{"compound": "Pt2VSSe5", "system": "ultrathin sheet", "method": "DFT (PBEsol)", "remark": "doubtful", "conduction band minimum below the vacuum level [eV]": 4.79}
{"compound": "Pb4Se3Te", "space_group": "P21/m", "system": "(001) surface, 10.1 Å film", "method": "r2SCAN meta-GGA", "conduction band minimum below the vacuum level [eV]": 3.73}